First-principles data

neighborite (sodium magnesium fluoride), (001) surface, 8.0 Å slab by GGA-PBEsol => E_vac − E_VBM 8.0 eV
NiAl2 (space group P-3m1, no. 164), neutral nickel monovacancy (V_Ni), 27 atoms/cell by LDA => electronic density of states near the Fermi level (within about 0.4 eV) 0.462 states/eV per atom
(10-10) 2H-silicon carbide surface, 10.7 Å layer with hydrogen surface passivation by PBE+D3 => E_vac − E_VBM 4.9 eV
antimony(III) telluride (space group R-3m, no. 166) by optB88-vdW (remark: doubtful: so small a gap may close between the k-points) => calculated Eg 0.1 eV; vs expt.: band gap 0.3 eV (tetradymite, 298 K)
Hf2SSe2Te (space group P3m1, no. 156) by r²SCAN+D3(BJ)-ATM => formation energy -1.5 eV atom⁻¹
(110) sphalerite-type cadmium selenide surface, 11.0 Å slab by GGA-PBE => E_vac − E_VBM 5.7 eV; vs expt.: CdSe (wurtzite, P63mc): ionisation energy 6.62 eV ((110) face, photothreshold)
Ba4HfZrSn2O12 (space group I4/mmm, no. 139) by GGA-PBE => mean high-frequency relative permittivity 4.726
(010) ordered Ta0.75Nb0.25C surface (space group C2/m, no. 12), 4.7 Å slab by GGA-PBEsol => work function 4.2 eV